## (CH3)2NNH2 adsorbed on Mo(110) precovered with 1.7 PhEt per nm², 1.75 nm² cell, PhEt: ethylbenzene
rev-vdW-DF2 results
remark: the search may have missed a lower arrangement of the layer
net Bader charge on the adsorbate: -0.02 e
work function change on adsorption: -0.43 eV
highest harmonic wavenumber of the adsorbate: 3273 cm-1